Calculated properties

r2SCAN meta-GGA predicts that the (0 0 1) surface of monoclinic La2O(O2)2 (space group C2/m, No. 12) has a surface formation energy of 0.58 J/m².
r2SCAN meta-GGA gives the (3 3 1) surface of cubic La4NiAg (space group F-43m, No. 216) (NM calculation) a surface formation energy of 0.86 J/m².
r2SCAN meta-GGA gives the (1 1 2) surface of tetragonal Sc4ZrC4 (space group I4/m, No. 87) a surface formation energy of 1.24 J/m².
r2SCAN meta-GGA gives the (02-21) surface of rhombohedral Na12BiNb3O16 (space group R3m, No. 160) a surface formation energy of 0.52 J/m².
r2SCAN meta-GGA predicts that the (8-3-52) surface of rhombohedral Ti6TaRu7 (space group R-3, No. 148) has a surface formation energy of 2.93 J/m².
r2SCAN meta-GGA gives the (1 1 1) surface of tetragonal ordered Co3Ge0.5Si0.5 (space group P4/mmm, No. 123) a surface formation energy of 2.17 J/m².
r²SCAN+rVV10 predicts that the (1 0 0) surface of orthorhombic Al5As3S3 (space group Pna2_1, No. 33) has a surface formation energy of 0.81 J/m².
r2SCAN meta-GGA predicts that the (1 0 1) surface of triclinic Cu15Mg8GaSi8Se24S8 (space group P1, No. 1) has a surface formation energy of 0.46 J/m².
r2SCAN meta-GGA gives the (010) surface of Sr2La2Sc2O7S (space group Cmmm) a surface formation energy of 0.97 J/m².
DFT (PBEsol) gives the (10-11) surface of Zr30In5CBi18 (space group P-31m) a surface formation energy of 1.29 J/m².
r2SCAN meta-GGA predicts that the (1 0 2) surface of tetragonal Cd4PoSe3 (space group I-42m, No. 121) has a surface formation energy of 0.30 J/m².
r2SCAN meta-GGA gives the (2 1 1) surface of tetragonal Hf2TaGe2 (space group P4/mbm, No. 127) a surface formation energy of 2.00 J/m².
r2SCAN meta-GGA gives the (0 1 1) surface of orthorhombic MgZnSnIrSbO8 (space group P2_12_12_1, No. 19) (remark: perhaps lowered by a distortion) a surface formation energy of 1.33 J/m².
r2SCAN meta-GGA predicts that the (10-14) surface of rhombohedral Zr3WRe5 (space group R-3m, No. 166) has a surface formation energy of 3.09 J/m².
r2SCAN meta-GGA gives the (2 0 1) surface of monoclinic NiCu11Ge3Sb (space group P2_1/m, No. 11) (NM calculation) a surface formation energy of 1.00 J/m².
r²SCAN+rVV10 gives the (1 0 1) surface of tetragonal Bi2B3Br3 (space group I4/mcm, No. 140) (remark: perhaps lowered by a distortion) a surface formation energy of 0.20 J/m².